According to HSE06 with spin–orbit coupling, the junction between GaAs and Al$_{0.25}$Ga$_{0.75}$As$_{0.875}$Sb$_{0.125}$ grown on GaAs(001) has a conduction band offset ΔE$_{c}$ (positive if lower in GaAs) of 0.207 eV, a valence band offset ΔE$_{v}$ (positive if lower in Al$_{0.25}$Ga$_{0.75}$As$_{0.875}$Sb$_{0.125}$) of -0.087 eV, a computed bandgap of GaAs of 1.304 eV and a computed bandgap of Al$_{0.25}$Ga$_{0.75}$As$_{0.875}$Sb$_{0.125}$ of 1.424 eV.
At the HSE06 with spin–orbit coupling level, the junction between Ge$_{0.59375}$Si$_{0.40625}$ and Ge$_{0.875}$Si$_{0.125}$ grown on Ge(001) shows a conduction band offset ΔE$_{c}$ (positive if lower in Ge0.59375Si0.40625) of 0.261 eV, a valence band offset ΔE$_{v}$ (positive if lower in Ge0.875Si0.125) of -0.160 eV, a computed bandgap of Ge0.59375Si0.40625 of 0.710 eV and a computed bandgap of Ge0.875Si0.125 of 0.811 eV.
According to HSE06 with spin–orbit coupling, the junction between Mg$_{0.5}$Hg$_{0.5}$Te and Mg$_{0.1875}$Cd$_{0.8125}$Te grown on CdTe(001) has a conduction band offset ΔE$_{c}$ (positive if lower in Mg0.5Hg0.5Te) of 0.323 eV, a valence band offset ΔE$_{v}$ (positive if lower in Mg0.1875Cd0.8125Te) of 0.067 eV, a computed bandgap of Mg0.5Hg0.5Te of 1.164 eV and a computed bandgap of Mg0.1875Cd0.8125Te of 1.555 eV.
According to HSE06 with spin–orbit coupling, the junction between Ga$_{0.6875}$Al$_{0.3125}$N and Ga$_{0.9375}$In$_{0.0625}$N grown on GaN(0001) has a conduction band offset ΔE$_{c}$ (positive if lower in Ga0.6875Al0.3125N) of -0.517 eV, a computed bandgap of Ga0.6875Al0.3125N of 3.795 eV and a computed bandgap of Ga0.9375In0.0625N of 2.962 eV.
At the HSE06 with spin–orbit coupling level, the junction between Si$_{0.15625}$Ge$_{0.71875}$Sn$_{0.125}$ and Sn$_{0.0625}$Si$_{0.9375}$ grown on Si$_{0.25}$Ge$_{0.75}$(001) shows a conduction band offset ΔE$_{c}$ (positive if lower in Si$_{0.15625}$Ge$_{0.71875}$Sn$_{0.125}$) of -0.512 eV, a valence band offset ΔE$_{v}$ (positive if lower in Sn0.0625Si0.9375) of 0.691 eV, a computed bandgap of Si$_{0.15625}$Ge$_{0.71875}$Sn$_{0.125}$ of 0.525 eV and a computed bandgap of Sn0.0625Si0.9375 of 0.704 eV.
According to HSE06 with spin–orbit coupling, the junction between MgS and ZnSe grown on ZnSe(001) has a conduction band offset ΔE$_{c}$ (positive if lower in MgS) of -0.574 eV, a valence band offset ΔE$_{v}$ (positive if lower in ZnSe) of -1.641 eV, a computed bandgap of MgS of 4.539 eV and a computed bandgap of ZnSe of 2.323 eV.
At the HSE06 with spin–orbit coupling level, the junction between Ga$_{0.5625}$In$_{0.4375}$As and Ga$_{0.4375}$In$_{0.5625}$As grown on InP(001) shows a conduction band offset ΔE$_{c}$ (positive if lower in Ga0.5625In0.4375As) of -0.035 eV, a valence band offset ΔE$_{v}$ (positive if lower in Ga0.4375In0.5625As) of 0.008 eV, a computed bandgap of Ga0.5625In0.4375As of 0.627 eV and a computed bandgap of Ga0.4375In0.5625As of 0.601 eV.
According to a dielectric-dependent hybrid with spin–orbit coupling, the junction between Ag$_{0.5}$K$_{0.5}$TaO$_{3}$ and LaIn$_{0.5}$Al$_{0.5}$O$_{3}$ grown on PbHf$_{0.75}$Ti$_{0.25}$O$_{3}$(001) (remark: this method failed a lab check: barrier for electrons) has a conduction band offset ΔE$_{c}$ (positive if lower in Ag0.5K0.5TaO3) of 2.097 eV.
According to HSE06 with spin–orbit coupling, In0.5Al0.5As/In0.625Al0.375As0.8125P0.1875 on InP(001) has a conduction band offset ΔE$_{c}$ (positive if lower in In$_{0.5}$Al$_{0.5}$As) of -0.095 eV, a valence band offset ΔE$_{v}$ (positive if lower in In$_{0.625}$Al$_{0.375}$As$_{0.8125}$P$_{0.1875}$) of -0.008 eV, a computed bandgap of In$_{0.5}$Al$_{0.5}$As of 1.429 eV and a computed bandgap of In$_{0.625}$Al$_{0.375}$As$_{0.8125}$P$_{0.1875}$ of 1.326 eV.
According to a dielectric-dependent hybrid with spin–orbit coupling, the junction between SrTiO$_{3}$ and CaTi$_{0.25}$Hf$_{0.75}$O$_{3}$ grown on SrTiO$_{3}$(001) (remark: this method failed a lab check: barrier for electrons) has a conduction band offset ΔE$_{c}$ (positive if lower in SrTiO$_{3}$) of 1.101 eV.
According to HSE06 with spin–orbit coupling, AlP0.5625Sb0.4375/CdS on InP(110) (remark: this method failed a lab check: barrier for electrons) has a conduction band offset ΔE$_{c}$ (positive if lower in AlP$_{0.5625}$Sb$_{0.4375}$) of -0.777 eV.
According to HSE06 with spin–orbit coupling, the junction between InAs and In$_{0.9375}$Al$_{0.0625}$As$_{0.4375}$P$_{0.5625}$ grown on InAs(001) has a conduction band offset ΔE$_{c}$ (positive if lower in InAs) of 0.334 eV, a valence band offset ΔE$_{v}$ (positive if lower in In$_{0.9375}$Al$_{0.0625}$As$_{0.4375}$P$_{0.5625}$) of 0.148 eV, a computed bandgap of InAs of 0.300 eV and a computed bandgap of In$_{0.9375}$Al$_{0.0625}$As$_{0.4375}$P$_{0.5625}$ of 0.781 eV.
At the HSE06 with spin–orbit coupling level, the junction between InP and Al$_{0.4375}$In$_{0.5625}$As grown on InP(110) shows a conduction band offset ΔE$_{c}$ (positive if lower in InP) of 0.156 eV, a valence band offset ΔE$_{v}$ (positive if lower in Al0.4375In0.5625As) of -0.241 eV, a computed bandgap of InP of 1.384 eV and a computed bandgap of Al0.4375In0.5625As of 1.299 eV.
According to HSE06 with spin–orbit coupling, the junction between GaSb and InAs$_{0.0625}$P$_{0.375}$Sb$_{0.5625}$ grown on GaSb(001) has a conduction band offset ΔE$_{c}$ (positive if lower in GaSb) of -0.435 eV, a valence band offset ΔE$_{v}$ (positive if lower in InAs$_{0.0625}$P$_{0.375}$Sb$_{0.5625}$) of 0.166 eV, a computed bandgap of GaSb of 0.589 eV and a computed bandgap of InAs$_{0.0625}$P$_{0.375}$Sb$_{0.5625}$ of 0.321 eV.
According to HSE06 with spin–orbit coupling, the junction between Ga$_{0.3125}$Al$_{0.6875}$Sb and Ga$_{0.4375}$Al$_{0.5625}$Sb grown on Al$_{0.25}$Ga$_{0.75}$Sb(001) has a conduction band offset ΔE$_{c}$ (positive if lower in Ga0.3125Al0.6875Sb) of -0.068 eV, a valence band offset ΔE$_{v}$ (positive if lower in Ga0.4375Al0.5625Sb) of -0.054 eV, a computed bandgap of Ga0.3125Al0.6875Sb of 1.358 eV and a computed bandgap of Ga0.4375Al0.5625Sb of 1.236 eV.
According to HSE06 with spin–orbit coupling, the junction between Ge$_{0.875}$Si$_{0.125}$ and Ga$_{0.5625}$Al$_{0.4375}$As grown on GaAs(110) (remark: this method failed a lab check: barrier for electrons) has a conduction band offset ΔE$_{c}$ (positive if lower in Ge0.875Si0.125) of 0.360 eV.